crystal	system	functional	remark	result
interstitial O at the asymmetric 70° grain boundary (10 -6 -4 1)/(8 -6 -2 -9) in hcp Ru	site ranked 41 of 137 from the most stable by a learned potential, 0.99 solute atoms per nm²	PBEsol + Landauer transport	the same calculation in r2SCAN missed its lab check on pure metals' clean boundaries; it moved off that site as it relaxed	specific resistance added to the clean boundary's 0 fΩ m²; specific resistance 0.762 fΩ m²; mean electron reflection probability (incident from the (10 -6 -4 1) grain) 51.5 %; mean electron reflection probability (incident from the (8 -6 -2 -9) grain) 57.4 %; Landauer conductance per area 0.7149 ×10¹⁵ S/m²
Mg-doped Σ9 (221)[1-10] symmetric tilt grain boundary in fcc Cu	substitutional (Cu replaced), solute loading 1.3 atoms per nm²	LAK + Landauer transport	the same calculation in r2SCAN missed its lab check on pure metals' clean boundaries; may not be converged	specific resistance added to the clean boundary's -0.010 fΩ m²; specific resistance 0.244 fΩ m²; mean electron reflection probability 21.8 %; Landauer conductance per area 0.8900 ×10¹⁵ S/m²
C impurity in the Σ19 (116)[1-10] symmetric tilt boundary of bcc molybdenum	interstitial solute, areal density 3.27 nm⁻²	LAK + Landauer transport	the same calculation in r2SCAN missed its lab check on pure metals' clean boundaries; may not be converged	specific resistance added to the clean boundary's 0.056 fΩ m²; specific resistance 0.952 fΩ m²; mean electron reflection probability 53.2 %; Landauer conductance per area 0.5590 ×10¹⁵ S/m²